DFT results

Compound & Symmetry & Theory & Wavenumber of the lowest-lying optical phonon at the Brillouin zone centre (negative if imaginary) [1/cm] \\
\hline
BaH$_2$TeO$_2$F$_4$ & Pmn2$_1$ & SevenNet-0 (machine-learned potential) & 49.23 \\
Ti4NbRu5 & P4/mmm & DFT (PBEsol) & 66.87 \\
MgLa$_3$Zn$_4$ & R$\bar{3}$m & DFT (PBEsol) & 56.28 \\
TaW$_2$Mo & F$\bar{4}$3m & PET-OMat-S (machine-learned potential) & 165.5 \\
Pt$_2$CuZn & I4/mmm & DFT (PBEsol) & 99.76 \\
Ca$_4$Mg$_3$ & R$\bar{3}$ & MEAM (force field) & 85.14 \\
Hf$_6$InN & R$\bar{3}$ & DFT (PBEsol) & 56.38 \\
CaYRh4Sn2 & P-6m2 & PET-OMat-S (machine-learned potential) & 54.61 \\
MnCo$_2$ & Cmcm & DFT (PBEsol) & 155.4 \\
MoSi$_3$C$_4$ & Cm & PET-OMat-S (machine-learned potential) & 135.2 \\
AgHg$_2$AlSe$_4$ & I$\bar{4}$2m & DFT (PBEsol) & 22.13 \\
MgZn$_4$S$_3$Te$_2$ & R3m & PET-OMAD-S (machine-learned potential) & 24.35 \\
SnGeS$_2$Se$_2$ & Cm & SevenNet-0+D3(BJ) (machine-learned potential) & 56.53 \\
CuMoO4 & Cmcm & DFT (PBEsol) & 62.92 \\
Pt$_5$Ni$_7$ & C2/m & r2SCAN meta-GGA & 77.24 \\
Nb$_2$Co$_2$In & P4/mbm & DFT (PBEsol) & 101.6 \\
SnGeIn$_4$Te$_8$ & C2/m & rVV10 & -45.17 \\
Hf2ZrCoCu2Al3 & Amm2 & PET-OMat-S (machine-learned potential) & 100.9 \\
In$_2$GaTe$_2$Se & I4mm & SevenNet-0 (machine-learned potential) & 23.24 \\
Ba$_4$Zn$_2$In & R$\bar{3}$m & PET-OMAD-S (machine-learned potential) & 44.78 \\
RhPoBr & C2/m & optB88-vdW & 62.94 \\
Mg$_3$VRh$_4$ & P4/mmm & PET-OMat-S (machine-learned potential) & 78.13 \\
Ti$_3$AuAl$_2$ & P4/mmm & MACE-MPA-0 (machine-learned potential) & 78.12 \\
CdHgZn$_3$Se$_5$ & Imm2 & Stillinger-Weber (force field) & 42.31 \\